Computed values

crystal & case & theory & remark & transition level above the valence band top at a hydrostatic volume change of +1.5% (+1/0) [eV] & transition level above the valence band top at +2% biaxial strain in the (001) plane in the most favourable orientation (+1/0) [eV] \\
\hline
zinc-blende InP & Si dopant on an In site adjacent to a vacant P site, charge-state-specific ground-state geometry & HSE06 & a charge isn't stable at this strain & 0.781 & 0.641 \\